(111) face of silicon in which each topmost atom carries one CH3, O atom (in CO2; bonded to C) of reacted CO2 (turned into C2H3O2 (with CH3 from the slab, on Si)), areal coverage of 0.87 per square nanometer / r²SCAN ΔSCF on r²SCAN+rVV10 geometries (remark: not checked against measurements; other products may be lower) / O 1s CLS in the initial-state approximation, relative to O bonded to C in isolated CO2 molecules -2.65 eV
α-cristobalite SiO2(101) with 4.9 single silanols per nm², O atom (in Cl2HHfO2; bonded to O and Hf; accepting an H bond from O) of the adsorbed product of the step O-HfCl3* + H2O2 → O-HfCl2(OOH)* + HCl (earlier: HfCl4 binds at O-H and loses Cl as HCl), coverage 0.61 per nm² / r²SCAN ΔSCF on r²SCAN+rVV10 geometries (remark: not checked against measurements; the product may have lower forms) / initial-state part of the O 1s shift (relative to O bonded to H and O in gaseous H2O2) 0.48 eV
(0001) Al0.25Ga0.75N capped with Al2O3, O atom (bonded to 3 Al at 1.85 to 1.90 Å; 2.4 Å from the defect's centre; 1.3 Å into the amorphous Al2O3 from the interface at the N face (000-1) of Al0.25Ga0.75N) at an O vacancy (charge +1; spin moment 1 μB; 3.2 Å into the amorphous Al2O3 from the interface at the N face (000-1) of Al0.25Ga0.75N) in a stack / PBEsol ΔSCF on HSE06 geometries (remark: atoms' shifts narrowly missed their lab check; one small model of the interface; the glass has partly ordered) / initial-state part of ΔE_B(O 1s) w.r.t. the mean E_B of interior sites in amorphous Al2O3 with the defect absent 1.18 eV / final-state shift ΔE_FS(O 1s) vs. the mean line inside a-Al2O3 without the defect -0.41 eV
amorphous Al2O3 on amorphous InGaZn4O7, O atom (bonded to 1 H at 0.98 Å, 1 Al at 1.92 Å and 1 Zn at 2.07 Å; bonded to the added H; 0.1 Å into the amorphous InGaZn4O7 from the interface) at C on O's site with added H (charge +4; spin moment 1 μB; 1.6 Å into the amorphous InGaZn4O7 from the interface) in a stack / PBEsol ΔSCF on HSE06 geometries (remark: atoms' shifts narrowly missed their lab check; one small model of the interface; includes a wider rearrangement of the stack; a lower structure may be missing) / initial-state component of the O 1s CLS vs. the same atom in the defect-free cell 1.72 eV / contribution of final-state screening to the oxygen 1s XPS shift compared with the same atom without the defect 0.23 eV
monoclinic HfO2(-111) hydroxylated to 2.3 bridged and 2.3 terminal OH groups/nm², O atom (bonded to Ru; one of 2 alike) of intact adsorbed RuO4, areal coverage of 0.76 per square nanometer / r²SCAN ΔSCF on r²SCAN+rVV10 geometries (remark: its lab check passed, but had no case like this) / ΔBE_initial(O 1s) vs. substrate peak 2.20 eV
clean hexagonal La2O3(0001), surface O atom (bonded to 6 La; 1.9 Å below the adsorbate-free surface's top heavy atom) beside the adsorbed product of the step Hf(NMe2)4 → Hf(NMe2)3* + NMe2*, areal coverage of 0.83 per square nanometer / r²SCAN ΔSCF on r²SCAN+rVV10 geometries (remark: its lab check passed, but had no case like this; the substrate's O line converged slowly; the product may have lower forms) / ΔBE_initial(O 1s) vs. substrate peak 0.04 eV
pristine Ru(0001), O atom (bonded to C and Si) of intact adsorbed Si(OEt)4, areal coverage of 0.99 per square nanometer / r²SCAN ΔSCF on r²SCAN+rVV10 geometries (remark: not checked against measurements) / initial-state part of the O 1s shift (relative to O bonded to C and Si in gaseous Si(OEt)4, after adding the adsorbate-free surface's work function) 2.67 eV
amorphous Al2O3 with a surface OH density of 7.2 nm⁻², O atom (bonded to C, and to Al of the surface) of intact adsorbed benzaldehyde, areal coverage of 0.90 per square nanometer / r²SCAN ΔSCF on r²SCAN+rVV10 geometries (remark: not checked against measurements; one small patch, and a learned potential made the glass; the surface is metastable, as it has a lower form) / initial-state part of the O 1s shift (relative to O bonded to C in gaseous benzaldehyde) 1.55 eV
O/TiN(111) (1 ML in bulk-continuation N sites, 1/3 of the O present as OH), O atom (bonded to C and Hf; accepting an H bond from O; one of 4 alike) of intact adsorbed Hf(OMe)4, areal coverage of 1.08 per square nanometer / r²SCAN ΔSCF on r²SCAN+rVV10 geometries (remark: not checked against measurements; an idealized termination) / initial-state part of the O 1s shift (relative to O bonded to C and Hf in gaseous Hf(OMe)4, after adding the adsorbate-free surface's work function) 0.68 eV
Hf0.5Zr0.5O2/SiO2 on Si(001), O atom (bonded to 2 Si at 1.65 to 1.66 Å with an angle of 145°; 1.7 Å from the defect's centre; 0.1 Å into the Si from the Si/SiO2 interface at the channel's upper face) at a Si dangling bond (backed by two Si and one O) (charge 0; spin moment 1 μB; 0.6 Å into the Si from the Si/SiO2 interface at the channel's upper face) in a stack / PBEsol ΔSCF on HSE06 geometries (remark: atoms' shifts narrowly missed their lab check; one small model of the interface) / initial-state component of the O 1s CLS vs. the same atom in the defect-free cell 0.02 eV / contribution of final-state screening to the oxygen 1s XPS shift compared with the same atom without the defect -0.14 eV